Simulation summary

r2SCAN ΔSCF on r2SCAN+rVV10 geometries run on hydroxylated wurtzite ZnO(0001) with a bridging OH density of 5.6 × 10¹⁴ cm⁻², surface Zn atom (bonded to 3 O, and to Cl of the adsorbate; 1.4 Å below the adsorbate-free surface's top heavy atom; one of 2 alike) beside reacted HCl (split into Cl (on Zn) and H (on O)), coverage 0.92 per nm² (remark: its lab check passed, but had no case like this; the slab has an unscreened polarization field; other products may be lower) finished: final-state (screening) part of the Zn 2p3/2 shift (relative to the substrate's own line) = 0.06 eV